Calculated properties

At the r²SCAN level, GaP (F-43m) with Sn on 1.56% of the Ga sites (3.9×10²⁰ cm⁻³) (periodic array of neutral dopants, at the undoped r2SCAN lattice, site symmetry -43m) (remark: not checked against measurements) shows a mean bond distance between the tin atom and its first neighbours of 2.506 Å, an off-centre displacement of tin of 0.00 Å and an average bond length of the replaced host atom before doping of 2.361 Å.

At the r²SCAN level, BAs (F-43m) with a substitutional tin concentration of 1.1×10²¹ cm⁻³ (3.12% of the boron sublattice) (ordered array of charge-neutral dopants, undoped r2SCAN cell parameters, dopant point group -43m) (remark: not checked against measurements) shows a mean bond distance between the tin atom and its first neighbours of 2.426 Å, an off-centre displacement of tin of 0.00 Å and an average bond length of the replaced host atom before doping of 2.072 Å.

At the r²SCAN level, InP (F-43m) with Sn on 1.56% of the P sites (3.1×10²⁰ cm⁻³) (periodic array of neutral dopants, at the undoped r2SCAN+rVV10 lattice, site symmetry -43m) (remark: not checked against measurements) shows a mean bond distance between the tin atom and its first neighbours of 2.713 Å, an off-centre displacement of tin of 0.00 Å, a net magnetisation per impurity atom of 0.61 Bohr magnetons and an average bond length of the replaced host atom before doping of 2.549 Å.

At the r²SCAN level, MgZnO2 (Pmc2₁) containing 6.6×10²⁰ cm⁻³ Sn dopants on Mg sites (Sn occupancy of 3.12% of the Mg sites) (ordered alloy, periodic array of neutral dopants, at the undoped r2SCAN lattice, site symmetry m) (remark: not checked against measurements) shows a mean bond distance between the tin atom and its first neighbours of 2.257 Å, a smallest first-neighbour distance around tin of 2.129 Å, a maximum nearest-neighbor (NN) distance d_max of Sn of 2.626 Å, an off-centre displacement of tin of 0.20 Å and an average bond length of the replaced host atom before doping of 1.964 Å.